DFT results

amorphous gallium zinc oxide with an atomic Ga:Zn ratio of 5:1, O atom (bonded to 3 Ga; 2.77 Å from the defect) at an O vacancy holding one H (charge +1; as H on metal; the missing O was bonded to 3 Ga; nearest metals Ga at 1.6 Å, Ga at 1.9 Å, Ga at 2.3 Å, Ga at 3.2 Å and Ga at 3.6 Å)
functional: DFT-r2SCAN
remark: such values missed their lab check; a learned potential made the glass; includes a lasting rearrangement of the glass
¹⁷O quadrupolar coupling constant C_Q: 6.89 MHz
quadrupolar asymmetry parameter ηQ: 0.28

amorphous multicomponent oxide with In, Ga and Zn cations in a mole ratio of 1:4:1, O atom (neighbours Ga at 1.83 Å (which has 4 O), Ga at 1.87 Å (4 O), Ga at 2.02 Å (6 O); 3.39 Å from the defect) at an O vacancy (charge +2; the missing O was bonded to 1 In and 2 Ga; nearest metals Ga at 2.6 Å, In at 2.7 Å, Ga at 3.1 Å, Ga at 3.3 Å and Zn at 3.4 Å), broadened by 1 eV, energy scale aligned to the experimental peak of ZnO
functional: r²SCAN with a full core hole
remark: such values missed their lab check; a learned potential made the glass; includes a lasting rearrangement of the glass
X-ray absorption onset E_onset at the O K edge (0.25 Mb criterion): 532.95 eV
absorption-weighted mean photon energy ⟨E⟩ at the O K edge from 528 to 548 eV: 538.84 eV
E_peak (O K-edge XAS, peak 1 of 2): 535.3 eV
energy of the 2nd of 2 peaks in the O K-edge XANES: 539.3 eV

Na solute at the Σ5(210)[001] STGB in bcc Mo, one segregated atom for every 0.89 nm² of boundary
functional: DFT-PBEsol
remark: only its sign in r2SCAN was checked against measurements
Δ(2γ_int) per solute atom in the Rice-Wang model, solute in the as-cleaved position (negative = embrittling): -2.09 eV

the gas-phase dissociative ionization e⁻ + NbCl4(OSiMe3) → NbCl3(OSiMe3) + Cl⁺ + 2 e⁻
functional: ωB97M-V//ωB97X-D3(BJ)
remark: not checked against measurements
thermochemical threshold Eth(0 K): 16.05 eV

near-interface O interstitial at Al₂O₃ on Al₀.₂₅Ga₀.₇₅N(0001), 5.4 Å into the Al0.25Ga0.75N from interface 2, the N face, (000-1), of Al0.25Ga0.75N against Al2O3, bonded to 2 Al + 2 Ga at charge +2, bonded to 2 Al + 1 N at charge 0
functional: DFT-HSE06
remark: one site in one model; includes a wider rearrangement of the stack; the defect moves or rebonds away from this site; this method missed its lab check; includes rebonding
mass-weighted atomic displacement on charge capture or emission, ΔQ (+2/0): 13.9 amu^½ Å

RuSi (Pm3̄m), pulled along [100] under a steady isostatic pressure of 8 GPa, otherwise free to deform, stress and strain zeroed after pressurization
functional: DFT-r2SCAN
remark: past the first instability in r2SCAN
minimum acoustic wave modulus ρv_min² (10% strain in tension): 25.5 GPa

HfO₂ (Pca2₁), (F_O + Si_Hf) complex, q = 0, S = 1/2, 3-fold coordinated O site with a mean Hf–O distance of 2.10 Å, approximate C1 symmetry
functional: DD-PBE0 on HSE06 geometries
remark: this charge is never the stable one; the electron may be partly the host's own
N↑ − N↓ summed over all F atoms: 0.04 electrons
N↑ − N↓ summed over all Hf atoms: 0.04 electrons
N↑ − N↓ summed over all O atoms: 0.32 electrons
N↑ − N↓ summed over all Si atoms: 0.59 electrons

ferroelectric LiTaO₃ (R3c), Gd_Ta
functional: DD-RSH-CAM
Gd–O nearest-neighbour bond length for charge +4: 2.09 Å
Δr(Gd) from the lattice site, q = +4: 0.18 Å
Gd–O nearest-neighbour bond length for charge +3: 2.12 Å
Δr(Gd) from the lattice site, q = +3: 0.15 Å
Gd–O nearest-neighbour bond length for charge +2: 2.12 Å
Δr(Gd) from the lattice site, q = +2: 0.09 Å